Simulation summary

GGA-PBEsol run on RbPS3(110) surface in Immm, 21.4-Å-thick slab finished: ionization potential = 5.1 eV
HLE16 run on SnGe4SSe4 in R3m, (11-20) surface, 3.9 Å film finished: ionization potential = 6.1 eV
GGA-PBEsol run on Sr2CN2F2(11-20) surface in P-3m1, 6.0-Å-thick slab finished: ionization potential = 3.9 eV
r²SCAN run on In3Ga2As2Sb3(100) surface in I-4m2, 8.7-Å-thick slab finished: ionization potential = 4.7 eV
GGA-PBEsol run on LiGaSi2O6 clinopyroxene(001) surface in C2/c, 7.4-Å-thick slab finished: ionization potential = 6.3 eV
r²SCAN run on ordered Hg0.5Zn0.5Se(110) surface in I-42d, 10.4-Å-thick slab finished: ionization potential = 5.7 eV
HLE16 run on RbKSe5 in Cm, (010) surface, 8.4 Å film finished: ionization potential = 5.5 eV
HSE12+SOC run on Zn5Se2Te3 in Imm2, (100) surface, 4.2 Å film finished: ionization potential = 6.2 eV
rev-vdW-DF2 run on InSiTe3 in P-31m, sheet, 3 monolayers finished: ionization potential = 5.3 eV
HSE run on RbKMgH4(100) surface in I4mm, 8.1-Å-thick slab finished: ionization potential = 4.0 eV
r2SCAN+D3(BJ)-ATM run on TiS in I41md, (100) surface, 11.2 Å film finished: ionization potential = 4.5 eV
GGA-PBEsol run on YAlCO in P63mc, (11-20) surface, 8.6 Å film finished: ionization potential = 3.5 eV